Calculated properties

With DFT (PBEsol), we obtain for the (100) tetragonal LiFeP surface [P4/nmm] (3.6 Å slab) (remark: doubtful) a specific surface energy of 1.79 J/m². With DFT (PBEsol), we obtain for the (100) surface of PbSn4 [I-4m2] (7.0 Å film) a specific surface energy of 0.43 J/m². Calculations on the (010) surface of SrCaNi4As4 [C2/m] (8.2 Å film) with WC (remark: doubtful: it includes the strain energy of another functional's geometry) yield a specific surface energy of 1.19 J/m². Calculations on the (11-20) rhombohedral Al₂CS surface [R-3m] (8.0 Å slab) with PBE+D4 (remark: doubtful: it includes the strain energy of another functional's geometry) yield a specific surface energy of 1.97 J/m². With DFT (PBEsol), we obtain for the (001) monoclinic ReCoSi₂ surface [P2₁] (14.0 Å slab) a specific surface energy of 2.72 J/m². With MACE-MPA-0 (machine-learned potential), we obtain for the (100) monoclinic MnFe₅ surface [P2/m] (4.8 Å slab) a specific surface energy of 2.74 J/m². With PET-OMAD-S (machine-learned potential), we obtain for the (001) orthorhombic CoWP surface [Pnma] (10.0 Å slab) a specific surface energy of 2.61 J/m². With revPBE, we obtain for the (110) tetragonal RuNiGe₂ surface [P4/mmm] (6.4 Å slab) (remark: doubtful: it includes the strain energy of another functional's geometry) a specific surface energy of 0.49 J/m². With MACE-MPA-0+D3(BJ) (machine-learned potential), we obtain for the (001) scheelite-type thorium germanate surface (11.5 Å slab) a specific surface energy of 1.12 J/m². Calculations on the (100) surface of MnP-type WP [Pnma] (8.5 Å film) with DFT (PBE) yield a specific surface energy of 2.24 J/m². With MACE-MPA-0 (machine-learned potential), we obtain for the (11-20) rhombohedral ordered InP₀.₈As₀.₂ surface [R3m] (6.4 Å slab) a specific surface energy of 0.54 J/m². With rigid-ion Morse (force field), we obtain for the (100) antiferrodistortive strontium titanate surface (11.1 Å slab) (remark: doubtful) a specific surface energy of 1.66 J/m². With revPBE+D3, we obtain for the (100) surface of In2GaAsSb2 [Imm2] (8.9 Å film) (remark: doubtful: it includes the strain energy of another functional's geometry) a specific surface energy of 0.57 J/m². Calculations on the (0001) rhombohedral GaAlO₃ surface [R-3] (4.4 Å slab) with DFT-LDA (remark: doubtful: it includes the strain energy of another functional's geometry) yield a specific surface energy of 1.41 J/m². Calculations on the (010) orthorhombic VTiSi₂ surface [Cmmm] (6.3 Å slab) with DFT-LDA (remark: doubtful: it includes the strain energy of another functional's geometry) yield a specific surface energy of 1.61 J/m². Calculations on the (11-20) trigonal InGaAsP surface [P3m1] (6.2 Å slab) with DFT-LDA (remark: doubtful: it includes the strain energy of another functional's geometry) yield a specific surface energy of 0.73 J/m².